Calculated properties

α-cristobalite SiO2(101) with 4.9 single silanols per nm², band of the symmetric Mo-Cl stretch of Cl bonded to Mo (one mode per cell) at the reacting site after the step O-MoCl4* + N2H4 → O-MoCl3(NHNH2)* + HCl (earlier: MoCl5 binds at O-H and loses Cl as HCl), 1.6 nm² cell by rev-vdW-DF2 (remark: such values missed their lab check in r2SCAN+rVV10; the product may have lower forms; less sure, as it couples to atoms that were held) → harmonic vibrational wavenumber ν̃ 374 cm-1